{"formula": "low-cristobalite SiO₂(101) (single-silanol coverage: 4.9 nm⁻²)", "case": "band of the Hf-O stretch of OH bonded to Hf (mixed with the Zr-O stretch of O bonded to Hf and Zr; one mode per cell) at the reacting site after the step Hf-O-H* + ZrCl4 → Hf-O-ZrCl3* + HCl (earlier: HfCl4 binds at O-H and loses Cl as HCl, then H2O replaces the grafted group's Cl with OH, releasing HCl (three times)), 1.6 nm² cell", "xc": "r²SCAN+rVV10", "remark": "the product may have lower forms; less sure, as it couples to atoms that were held", "share of the named motion in the band [%]": 58}
{"formula": "Si(100)-(2×1):H with one H bonded to each Si of every dimer", "case": "band of the antisymmetric deformation of CH3 bonded to C (mixed with the C-O stretch of O bonded to C and Ir; 9 modes per cell) at the reacting site after the step Si-H* + Ir(acac)3 → Si-Ir(acac)2* + Hacac, 1.2 nm² cell", "xc": "r²SCAN+rVV10", "remark": "the product may have lower forms", "share of the named motion in the band [%]": 77}
{"formula": "bare Ru(0001)", "case": "band of the skeletal bend at Co bonded to six C and three Ru (mixed with the skeletal bend at Ru bonded to C, O and 9 Ru; one mode per cell) at the reacting site after the step CoCp(CO)2 → Co(C5H5)(CO)* + CO*, 1.0 nm² cell", "xc": "r²SCAN+rVV10", "remark": "the product may have lower forms", "share of the named motion in the band [%]": 20}
{"formula": "clean (100) face of germanium with p(2×2)-ordered buckled dimers", "case": "band of the umbrella of CH3 bonded to N (2 modes per cell) at the reacting site after the step SiMe3(NMe2) → SiMe3* + NMe2*, 1.3 nm² cell", "xc": "r²SCAN+rVV10", "remark": "the product may have lower forms", "share of the named motion in the band [%]": 75}